Calculated properties

formula & case & method & remark & log10 of the site-normalised net rate (s⁻¹) at 150 °C, parallel reactions not considered & log10 of the site-normalised net rate (s⁻¹) at 250 °C, parallel reactions not considered & log10 of the site-normalised net rate (s⁻¹) at 350 °C, parallel reactions not considered \\
\hline
amorphous SiO2 surface bearing 4.1 OH groups per nm² & reaction O-H* + HfCp(NMe2)3 → O-Hf(C5H5)(NMe2)2* + HNMe2 (HfCp(NMe2)3 = (cyclopentadienyl)tris(dimethylamido)hafnium) at a full inhibitor layer of trimethoxy(phenyl)silane (bound by SiPh(OMe)3 + H* → SiC8H11O2* + CH4O; 2.1 per nm²), less one molecule per cell,, 1.45 nm² cell, gas at 10 Pa & transition-state theory on rev-vdW-DF2//r2SCAN+rVV10 & not checked against measurements; one patch of a glass that a learned potential made; the reference layer relaxed to a lower form; the slab has a lower form; with estimated vibrations & 3.8 & 2.7 & 1.8 \\